Crystal & System & Theory & Remark & Result \\
\hline
Ru(0001) surface with a monolayer of hydrogen adsorbed at fcc hollow sites & N atom (in C16H41HfN4, which has no bond to the surface; bonded to 2 C and Hf; one of 3 alike) of reacted Hf(NEt2)4 (turned into C16H41HfN4 (with H from the slab, with no bond to the surface)), coverage 0.63 per nm² & r²SCAN ΔSCF on r²SCAN+rVV10 geometries & its lab check passed, but had no case like this; other products may be lower; the hole is probably overscreened in this small cell & N 1s binding energy (referenced to the Fermi level, calibrated to one measured line) 398.61 eV \\
Ta2O5 (amorphous, 4.7 surface OH per nm²) & N atom (in C8H20N2OTa; bonded to 2 C and Ta) of the adsorbed product of the step O-Ta(NtBu)(NEt2)2* + H2O → O-Ta(NtBu)(NEt2)(OH)* + HNEt2 (earlier: Ta(NtBu)(NEt2)3 binds at O-H and loses NEt2 as HNEt2), coverage 0.79 per nm² & r²SCAN ΔSCF on r²SCAN+rVV10 geometries & its lab check passed, but had no case like this; one small patch, and a learned potential made the glass; the surface is metastable, as it has a lower form; the product may have lower forms & N 1s binding energy (referenced to the vacuum level of the adsorbate-free surface, calibrated to one measured line) 402.90 eV \\
amorphous HfO2 between W(110) electrodes with 6.2 more O per nm² & added N atom (bonded to 3 W at 2.00 to 2.16 Å and 1 Hf at 2.10 Å; 1.3 Å outside the electrode's outer plane) at N on O's site (1.3 Å outside the electrode's outer plane) in a stack & PBEsol ΔSCF on r²SCAN geometries & atoms' shifts narrowly missed their lab check; one small model of the interface; the stack has a lower, rebuilt form; the oxide's binding energies are probably too high & N 1s BE (vs. EF, calibrated to one measured line) 397.14 eV \\
p(2×2) asymmetric-dimer reconstruction of clean Si(100) & N atom (bonded to 2 C and Hf, and to Si of the surface; one of 2 alike) of intact adsorbed Hf(NEtMe)4, coverage 0.42 per nm² & PBEsol ΔSCF on r²SCAN+rVV10 geometries & its lab check passed, but had no case like this & N 1s binding energy (referenced to the vacuum level of the adsorbate-free surface, calibrated to one measured line) 404.29 eV \\
InGaZnO4 (amorphous, 6.9 surface OH per nm²) & N atom (in C4H13N2OZr; bonded to 2 C and Zr) of the adsorbed product of the step O-Zr(NMe2)3* + H2O → O-Zr(NMe2)2(OH)* + HNMe2 (earlier: Zr(NMe2)4 binds at O-H and loses NMe2 as HNMe2), coverage 0.86 per nm² & HSE06 ΔSCF on r²SCAN+rVV10 geometries & its lab check passed, but had no case like this; one small patch, and a learned potential made the glass; the surface is metastable, as it has a lower form; the product may have lower forms & N 1s binding energy (referenced to the vacuum level of the adsorbate-free surface, calibrated to one measured line) 402.62 eV \\
hydroxyl-covered wurtzite-type ZnO(0001) bearing 5.6 bridge-bonded OH groups per square nanometer & N atom (bonded to 2 C and Hf, and to Zn of the surface) of intact adsorbed HfCp(NMe2)3, coverage 0.92 per nm² & HSE06 ΔSCF on r²SCAN+rVV10 geometries & its lab check passed, but had no case like this; the slab has an unscreened polarization field; partly dissociated, with a bond stretched by over 18%; the slab's own field lowers the top's lines by roughly 0.2 eV against the substrate's; a bond of the surface opens & N 1s binding energy (referenced to the vacuum level of the adsorbate-free surface, calibrated to one measured line) 400.96 eV \\
Si3N4(0001) (β phase, NH2: 6.0 nm⁻², NH: 6.0 nm⁻²) & surface N atom (bonded to H and Si, and to Si of the adsorbate; donating an H bond to N; level with the adsorbate-free surface's top heavy atom) beside the adsorbed product of the step N-SiH2(NEt2)* + NH2 → N-SiH(NH2)(NEt2)* + H (earlier: SiH2(NEt2)2 binds at N-H and loses NEt2 as HNEt2), coverage 0.67 per nm² & r²SCAN ΔSCF on r²SCAN+rVV10 geometries & its lab check passed, but had no case like this; the product may have lower forms & N 1s binding energy (referenced to the vacuum level of the adsorbate-free surface, calibrated to one measured line) 401.28 eV; N 1s relative binding energy (substrate line set to zero) 0.86 eV; ΔBE_initial(N 1s) vs. substrate peak 0.40 eV; N 1s final-state shift vs. the substrate line 0.46 eV \\
bare, unpassivated (100) TiN & surface N atom (bonded to 5 Ti, and to Ti of the adsorbate; level with the adsorbate-free surface's top heavy atom) beside the adsorbed product of the step TiCl3* → TiCl2* + Cl* (earlier: TiCl4 dissociates at its bond to Cl), coverage 0.86 per nm² & RPBE ΔSCF on r²SCAN+rVV10 geometries & its lab check passed, but had no case like this; the product may have lower forms & N 1s binding energy (referenced to the Fermi level, calibrated to one measured line) 397.39 eV; N 1s relative binding energy (substrate line set to zero) 0.17 eV \\
bare, distorted (100) surface of cubic TaN & surface N atom (bonded to 5 Ta, and to Ga of the adsorbate; 0.5 Å below the adsorbate-free surface's top heavy atom) beside intact adsorbed GaMe3, coverage 0.65 per nm² & RPBE ΔSCF on r²SCAN+rVV10 geometries & its lab check passed, but had no case like this; the thin slab distorts; the surface is metastable, as it has a lower form; the slab is probably too thin, so it may be 0.4 eV off & N 1s binding energy (referenced to the Fermi level, calibrated to one measured line) 397.75 eV; N 1s relative binding energy (substrate line set to zero) -0.70 eV \\
clean p(2×2)-reconstructed Si0.5Ge0.5(100) surface with asymmetric dimers & N atom (bonded to 2 C and Si, and to Si of the surface) of intact adsorbed SiMe2(NMe2)2, coverage 0.82 per nm² & HSE06 ΔSCF on r²SCAN+rVV10 geometries & its lab check passed, but had no case like this; one random arrangement of the alloy; at best metastable, as a reacted form is lower & N 1s binding energy (referenced to the vacuum level of the adsorbate-free surface, calibrated to one measured line) 405.18 eV \\
bare, unpassivated (10-10) AlN & N atom (bonded to 2 C and Hf) of intact adsorbed Hf(NMe2)4, coverage 0.59 per nm² & HSE06 ΔSCF on r²SCAN+rVV10 geometries & its lab check passed, but had no case like this; partly dissociated, with a bond stretched by over 18% & N 1s binding energy (referenced to the vacuum level of the adsorbate-free surface, calibrated to one measured line) 403.08 eV; N 1s relative binding energy (substrate line set to zero) 1.96 eV \\
hydroxylated m-HfO2(-111) slab with 2.3 singly coordinated and 2.3 bridge-bonded OH groups per nm² of surface & N atom (in C12H29N3Ta; bonded to C and Ta, and to Hf of the surface) of the adsorbed product of the step O-H* + Ta(NtBu)(NEt2)3 → O-Ta(NtBu)(NEt2)2* + HNEt2, coverage 0.76 per nm² & r²SCAN ΔSCF on r²SCAN+rVV10 geometries & its lab check passed, but had no case like this; the product may have lower forms & N 1s binding energy (referenced to the vacuum level of the adsorbate-free surface, calibrated to one measured line) 401.45 eV \\
amorphous Si2N2O terminated with 1.7 NH2, 3.4 OH and 3.4 NH per nm² & surface N atom (bonded to 2 H and Si, and to Hf of the adsorbate; level with the adsorbate-free surface's top heavy atom; one of 2 alike) beside intact adsorbed HfCl4, coverage 0.85 per nm² & HSE06 ΔSCF on r²SCAN+rVV10 geometries & its lab check passed, but had no case like this; one small patch, and a learned potential made the glass; the surface is metastable, as it has a lower form & N 1s binding energy (referenced to the vacuum level of the adsorbate-free surface, calibrated to one measured line) 404.47 eV; N 1s relative binding energy (substrate line set to zero) 2.20 eV \\
p(2×2)-O/Ir(111) (0.25 ML, fcc hollow) & N atom (bonded to 2 C and Si) of intact adsorbed SiH3(NEt2), coverage 0.98 per nm² & RPBE ΔSCF on r²SCAN+rVV10 geometries & its lab check passed, but had no case like this; at best metastable, as a reacted form is lower & N 1s binding energy (referenced to the Fermi level, calibrated to one measured line) 398.23 eV \\
clean Cu(111) & N atom (bonded to 2 C and Sb, and to Cu of the surface; one of 2 alike) of intact adsorbed Sb(NMe2)3, coverage 1.14 per nm² & PBEsol ΔSCF on r²SCAN+rVV10 geometries & its lab check passed, but had no case like this & N 1s binding energy (referenced to the Fermi level, calibrated to one measured line) 397.65 eV \\
am-SiO2 with a surface F concentration of 4.1 at./nm² & N atom (bonded to 2 C and Hf; one of 3 alike) of intact adsorbed Hf(NEtMe)4, coverage 0.69 per nm² & r²SCAN ΔSCF on r²SCAN+rVV10 geometries & its lab check passed, but had no case like this; one small patch, and a learned potential made the glass; the surface is metastable, as it has a lower form & N 1s binding energy (referenced to the vacuum level of the adsorbate-free surface, calibrated to one measured line) 403.35 eV \\
hydroxylated bixbyite In2O3(111), with 3.4 bridging OH per nm² & N atom (in C8H24N4Ta; bonded to 2 C and Ta; accepting an H bond from O; one of 2 alike) of the adsorbed product of the step O-H* + Ta(NMe2)5 → O-Ta(NMe2)4* + HNMe2, coverage 0.56 per nm² & PBEsol ΔSCF on r²SCAN+rVV10 geometries & its lab check passed, but had no case like this; the product may have lower forms & N 1s binding energy (referenced to the vacuum level of the adsorbate-free surface, calibrated to one measured line) 402.50 eV \\